compound, case, method, remark, result
"In-Ga-Zn oxide (amorphous, 5:1:3 metal atomic ratio)", "O atom (bonded to 4 In; 3.03 Å from the defect) at an O vacancy holding one H (charge -1; as H on metal; the missing O was bonded to 2 In and 2 Zn; nearest metals In at 1.6 Å, In at 2.0 Å, Zn at 2.1 Å, Zn at 3.2 Å and Zn at 3.5 Å)", HSE06 on r2SCAN geometries, "such values missed their lab check; a learned potential made the glass; metals trap two of the electrons, and in HSE06 such forms are almost never as stable as charge +1", quadrupole coupling C_Q of ¹⁷O -2.57 MHz
"Si(100)-(2×1), with one H on each dimer atom", "gain peak (mostly the symmetric C-H stretch of CH3 bonded to C) in the infrared difference spectrum (after less before, reacting groups only, field normal to the surface, 20 cm-1 line width) of the step Si-H* + Ru(EtCp)(dmpd) → Si-Ru(EtCp)* + Hdmpd (dmpd = 2,4-dimethylpentadienyl), 1.2 nm² cell", r2SCAN+rVV10, not checked against measurements; the product may have lower forms, "infrared intensity gained (per cell, as that of one line of the same height) 1.9 km/mol"